First-principles data

| Crystal | System | Method | Remark | Result |
|---|---|---|---|---|
| amorphous SiO2 surface bearing 4.1 OH groups per nm² | reaction O-H* + Hf(NEtMe)4 → O-Hf(NEtMe)3* + HNEtMe (Hf(NEtMe)4 = tetrakis(ethylmethylamido)hafnium) at a full inhibitor layer of (dimethylamino)trimethylsilane (bound by SiMe3(NMe2) + H* → SiC3H9* + C2H7N; 2.8 per nm²), surface cell area 1.45 nm² | optB88-vdW//r2SCAN+rVV10 | not checked against measurements; an unconfirmed saddle; one patch of a glass that a learned potential made; the slab has a lower form | transition-state energy (relative to the separated reactants) 0.75 eV; activation barrier (from the adsorbed state) 1.81 eV |
| bare tungsten(110) | reaction [C5H14NSi]* + SiH2I2 → I* + [C5H14NSi]SiH2I* at a full inhibitor layer of (dimethylamino)trimethylsilane (bound by SiMe3(NMe2) → SiC5H14N* + ½ H2; 2.0 per nm²), surface cell area 1.48 nm² | r2SCAN+rVV10 | not checked against measurements | transition-state energy (relative to the separated reactants) 0.19 eV; activation barrier (from the adsorbed state) 0.61 eV |
| amorphous TiO2 surface bearing 4.1 OH groups per nm² | reaction MoCl5 → MoCl4* + Cl* at a full inhibitor layer of acetylacetone (enol) (bound by Hacac + OH* → C5H7O2* + H2O; 2.0 per nm²), less one molecule per cell,, surface cell area 1.46 nm² | optB88-vdW//r2SCAN+rVV10 | not checked against measurements; from a constrained structure, not a true saddle; one patch of a glass that a learned potential made; the true top may be higher | transition-state energy (relative to the separated reactants) -0.74 eV; activation barrier (from the adsorbed state) 0.51 eV; shift of the transition-state energy by the inhibitor (inhibited less uninhibited surface, each at its best site) 0.56 eV |
| amorphous Si3N4 surface with 4.3 NH2 nm⁻² and 4.3 NH nm⁻² | reaction [CH3O3S]* + Ru(EtCp)2 → EtCp* + [CH3O3S]Ru(EtCp) (Ru(EtCp)2 = bis(ethylcyclopentadienyl)ruthenium) at a full inhibitor layer of methanesulfonic acid (bound by MeSO3H + NH2* → CH3SO3* + NH3; 3.4 per nm²), less one molecule per cell,, surface cell area 1.16 nm² | r2SCAN+rVV10 | not checked against measurements; from a constrained structure, not a true saddle; its edge-sharing tetrahedra may be unusually reactive; one patch of a glass that a learned potential made; the slab has a lower form | transition-state energy (relative to the separated reactants) 4.51 eV; activation barrier (from the adsorbed state) 5.39 eV |
| bare Ru(0001) | reaction [C2H5O]* + Hf(MeCp)2Me(OMe) → Me* + [C2H5O]Hf(MeCp)2(OMe) (Hf(MeCp)2Me(OMe) = methoxo(methyl)bis(methylcyclopentadienyl)hafnium) at a full inhibitor layer of ethanol (bound by EtOH → C2H5O* + ½ H2; 5.7 per nm²), 1.57 nm² cell | rev-vdW-DF2//r2SCAN+rVV10 | not checked against measurements; an unconfirmed saddle | transition-state energy (relative to the separated reactants) 1.71 eV; activation barrier (from the adsorbed state) 2.24 eV |
| amorphous WO3 with 4.1 OH/nm² (model of the native oxide on W) | reaction [C2H3O2]* + MoO2Cl2 → Cl* + [C2H3O2]MoO2Cl at a full inhibitor layer of acetic acid (bound by AcOH + OH* → C2H3O2* + H2O; 3.4 per nm²), less one molecule per cell,, surface cell area 1.46 nm² | rev-vdW-DF2//r2SCAN+rVV10 | not checked against measurements; from a constrained structure, not a true saddle; one patch of a glass that a learned potential made | transition-state energy (relative to the separated reactants) 1.39 eV; activation barrier (from the adsorbed state) 2.03 eV |
| clean TiN(100) | reaction [C2H5S]* + Ru(tmm)(CO)3 → [C2H5S]Ru(tmm)(CO)2* + CO (Ru(tmm)(CO)3 = tricarbonyl(trimethylenemethane)ruthenium) at a full inhibitor layer of ethanethiol (bound by EtSH → C2H5S* + ½ H2; 5.0 per nm²), less one molecule per cell,, surface cell area 1.78 nm² | rev-vdW-DF2//r2SCAN+rVV10 | not checked against measurements; an unconfirmed saddle | transition-state energy (relative to the separated reactants) 0.74 eV; activation barrier (from the adsorbed state) 1.58 eV |
| bare copper(111) | reaction Ru(EtCp)(NC4H4) → C11H12NRu* + H* (by C-H scission; Ru(EtCp)(NC4H4) = (ethylcyclopentadienyl)(pyrrolyl)ruthenium), surface cell area 0.88 nm² | rev-vdW-DF2//r2SCAN+rVV10 | r2SCAN+rVV10 missed its lab check on barriers; crowded by its periodic images | transition-state energy (relative to the separated reactants) 0.52 eV |